Simulation summary

| crystal | system | method | remark | reaction energy of the ligand uptake step [eV] |
|---|---|---|---|---|
| F-terminated m-HfO2(-111) (18.3 F nm⁻²) | reaction HfH* + F* + H2(g) → HfH2* + HF(g) at a top Hf atom (originally bonded to already come out onto the surface, 6.3 Å from its site, and has 6 F), on a reconstructed surface, cell area 1.31 nm² | ωB97M-V//r2SCAN+rVV10 | not checked against measurements; the surface has many rebuilt forms, and lower ones may exist; the surface is metastable, as it has a lower form | 2.06 |
| amorphous SiO2 with 4.1 F per nm² | reaction Si* + F* + C2H6(g) → Si(C2H5)* + HF(g) at a top Si atom (originally bonded to 3 O and 1 F), 1.45 nm² cell | ωB97M-V//r2SCAN+rVV10 | not checked against measurements; one patch of a glass that a learned potential made | 1.38 |
| chlorinated m-HfO2(-111), Cl areal density 9.2 × 10¹⁴ cm⁻² | reaction Hf(THF)* + THF(g) → Hf(THF)2* at a top Hf atom (originally bonded to 4 O and 3 Cl), 1.31 nm² supercell | rev-vdW-DF2//r2SCAN+rVV10 | not checked against measurements; a state may be metastable; crowded by its periodic images; includes the strain of a crowded layer; may include a rearrangement of the surface | -0.73 |
| SnF4(001) | reaction Sn(CH3)2* + F* + Al(CH3)3(g) → Sn(CH3)3* + AlF(CH3)2(g) at a top Sn atom (originally bonded to 6 F), 1.65 nm² cell | HSE06-D3(BJ)//r2SCAN+rVV10 | not checked against measurements; a state may be metastable | -0.45 |
| Cu(111) slab with an adatom | reaction CuCl* + CNCH3(g) → CuCl(CNCH3)* at the added Cu atom (originally bonded to 3 Cu), 1.37 nm² supercell | RPBE//r2SCAN+rVV10 | not checked against measurements | -1.03 |
| (010) facet of YF3 | reaction Y(Me2amd)* + F* + H(Me2amd)(g) → Y(Me2amd)2* + HF(g) (Me2amd = N,N'-dimethylacetamidinate) at a top Y atom (originally bonded to 8 F), 1.66 nm² supercell | ωB97M-V//r2SCAN+rVV10 | not checked against measurements; a state may be metastable | 0.66 |
| HfF4 in the amorphous phase | reaction HfBr3* + F* + HBr(g) → HfBr4* + HF(g) at a top Hf atom (originally bonded to 6 F), 1.39 nm² supercell | r2SCAN+rVV10 | not checked against measurements; a state may be metastable; one site of one small amorphous model | 0.91 |
| (10-14) facet of CoCl2 | reaction Co* + CH3CN(g) → Co(CH3CN)* at a top Co atom (originally bonded to 5 Cl), 1.49 nm² supercell | ωB97M-V//r2SCAN+rVV10 | not checked against measurements | -0.79 |
| fluorinated bixbyite In2O3(111) with 3.4 F/nm² | reaction InCl2* + F* + SiCl4(g) → InCl3* + SiFCl3(g) at a top In atom (originally bonded to 3 O and 3 F), 1.78 nm² supercell | ωB97M-V//r2SCAN+rVV10 | not checked against measurements; a state may be metastable | -0.85 |
| NiCl2(10-14) with a single NiCl2 unit added | reaction Ni* + Cl* + Hacac(g) → Ni(acac)* + HCl(g) at the added Ni atom (originally bonded to 4 Cl), 1.44 nm² supercell | r2SCAN+rVV10 | not checked against measurements | -0.80 |
| HfOF2 in the amorphous phase | reaction HfBr* + F* + SiBr4(g) → HfBr2* + SiFBr3(g) at a top Hf atom (originally bonded to 6 F), 1.39 nm² supercell | r2SCAN+rVV10 | not checked against measurements; one site of one small amorphous model | -0.46 |
| HfF4(100) with a single HfF4 unit added | reaction HfCl* + F* + SiCl4(g) → HfCl2* + SiFCl3(g) at the added Hf atom (originally bonded to 6 F), 1.52 nm² supercell | RPBE//r2SCAN+rVV10 | not checked against measurements | 0.41 |
| fluorinated β-Ga2O3(010), with 11.6 F per nm² | reaction Ga* + F* + HBr(g) → GaBr* + HF(g) at a top Ga atom (originally bonded to 3 F and 2 O), 1.37 nm² cell | ωB97M-V//r2SCAN+rVV10 | not checked against measurements; the surface is metastable, as it has a lower form | -0.58 |
| (100) crystal plane of beta-phase ZrF4, as a surface | reaction Zr* + F* + SiBr4(g) → ZrBr* + SiFBr3(g) at a top Zr atom (originally bonded to 6 F), 1.54 nm² supercell | RPBE//r2SCAN+rVV10 | not checked against measurements | -0.04 |
| α-AlF3(11-20) surface | reaction Al* + F* + HCl(g) → AlCl* + HF(g) at a top Al atom (originally bonded to 5 F), 1.39 nm² supercell | r2SCAN+rVV10 | not checked against measurements | 0.27 |
| Co(0001) with an adatom | reaction Co(CO)2* + CO(g) → Co(CO)3* at the added Co atom (originally bonded to 3 Co), 1.31 nm² cell | RPBE//r2SCAN+rVV10 | not checked against measurements; a state may be metastable | -0.77 |
| GaF3 in the amorphous phase | reaction GaCl* + F* + SiCl4(g) → GaCl2* + SiFCl3(g) at a top Ga atom (originally bonded to 5 F), 1.39 nm² supercell | ωB97M-V//r2SCAN+rVV10 | not checked against measurements; a state may be metastable; one site of one small amorphous model | -0.63 |
| bare rutile TiO2(110) | reaction Ti(HCOO)* + HCOOH(g) → Ti(HCOO)2* + H* (on O) at a top Ti atom (originally bonded to 5 O), 1.15 nm² cell | r2SCAN+rVV10 | not checked against measurements; a state may be metastable; sensitive to the slab's thickness | -0.86 |
| amorphous Al2O3 with 7.2 F per nm² | reaction AlH2* + F* + H2(g) → AlH3* + HF(g) at a top Al atom (originally bonded to 2 O and 2 F), 1.11 nm² cell | ωB97M-V//r2SCAN+rVV10 | not checked against measurements; a state may be metastable; one patch of a glass that a learned potential made; the surface is metastable, as it has a lower form | 2.53 |
| (110) facet of CuI | reaction Cu* + I* + HNMe2(g) → Cu(NMe2)* + HI(g) at a top Cu atom (originally bonded to 3 I), 1.52 nm² supercell | HSE06-D3(BJ)//r2SCAN+rVV10 | not checked against measurements; includes a rearrangement of the surface | 2.22 |
| adsorbate-free wurtzite ZnO(10-10) | reaction ZnCl2(PEt3)* + PEt3(g) → ZnCl2(PEt3)2* at a top Zn atom (originally bonded to 3 O), 1.34 nm² supercell | ωB97M-V//r2SCAN+rVV10 | not checked against measurements; a state may be metastable | -1.35 |
| (0001) facet of LaF3 | reaction La(OCH3)* + F* + CH3OH(g) → La(OCH3)2* + HF(g) at a top La atom (originally bonded to 9 F), 1.33 nm² supercell | r2SCAN+rVV10 | not checked against measurements | 0.53 |
| F-terminated m-ZrO2(-111) (18.0 F nm⁻²) | reaction Zr* + F* + H2(g) → ZrH* + HF(g) at a top Zr atom (originally bonded to already come out onto the surface, 6.4 Å from its site, and has 6 F), on a reconstructed surface, cell area 1.33 nm² | RPBE//r2SCAN+rVV10 | not checked against measurements; includes a rearrangement of the surface; the surface has many rebuilt forms, and lower ones may exist; the surface is metastable, as it has a lower form | 3.50 |
| AlOF in the amorphous phase | reaction AlCl2* + F* + SiCl4(g) → AlCl3* + SiFCl3(g) at a top Al atom (originally bonded to 4 F and 2 O), on a reconstructed surface, cell area 1.39 nm² | HSE06-D3(BJ)//r2SCAN+rVV10 | not checked against measurements; a state may be metastable; one site of one small amorphous model | 0.19 |
| (111) facet of BaF2 | reaction Ba(acac)* + F* + Hacac(g) → Ba(acac)2* + HF(g) at a top Ba atom (originally bonded to 7 F), 1.48 nm² supercell | rev-vdW-DF2//r2SCAN+rVV10 | not checked against measurements | 0.26 |
| ScF3(100) (5-fold-coordinated site) | reaction Sc* + CO(g) → Sc(CO)* at a top Sc atom (originally bonded to 5 F), 1.62 nm² supercell | ωB97M-V//r2SCAN+rVV10 | not checked against measurements | -0.66 |
| bare MgO(100) | reaction MgCl2* + PMe3(g) → MgCl2(PMe3)* at a top Mg atom (originally bonded to 5 O), 1.41 nm² cell | ωB97M-V//r2SCAN+rVV10 | not checked against measurements; a state may be metastable | -0.91 |
| Mo(110) slab with an adatom | reaction Mo(acac)2* + Hacac(g) → Mo(acac)3* + 0.5 H2(g) at the added Mo atom (originally bonded to 4 Mo), 1.75 nm² supercell | RPBE//r2SCAN+rVV10 | not checked against measurements; a state may be metastable | -0.69 |
| (10-14) facet of MnCl2 | reaction Mn* + Cl* + CH4(g) → Mn(CH3)* + HCl(g) at a top Mn atom (originally bonded to 5 Cl), 1.58 nm² supercell | rev-vdW-DF2//r2SCAN+rVV10 | not checked against measurements | 2.59 |
| (111) facet of SrF2 | reaction Sr* + F* + Si(CH3)3(OCH3)(g) → Sr(OCH3)* + SiF(CH3)3(g) at a top Sr atom (originally bonded to 7 F), 1.29 nm² supercell | r2SCAN+rVV10 | not checked against measurements | 0.35 |